First-principles data

Cr2O2Se2Zn (space group #8), non-spin-polarized
functional: PBE0
remark: doubtful: the step to a band edge, which was taken from another method's bands, may not hold here
calculated band gap: 1.08 eV

titanium orthosilicate (space group #166)
functional: SCAN
calculated band gap: 3.63 eV